La2CoSi in R3m was studied in PBEsol (remark: without LO-TO splitting), where its highest Γ-point phonon frequency equals 346 cm-1.
Within PBEsol, GaMgLi₂ in Fm-3m (remark: without LO-TO splitting) is found to have a highest Γ-point phonon frequency of 361 cm-1.
Within SevenNet-0 (machine-learned potential), CdAl4P4Te in R3m (+1% uniaxial strain along [11-20]) (remark: without LO-TO splitting) is found to have a highest Γ-point phonon frequency of 411 cm-1.
Pd₅NiTa₄ in Cmmm was studied in r2SCAN (remark: without LO-TO splitting), where its highest Γ-point phonon frequency equals 203 cm-1.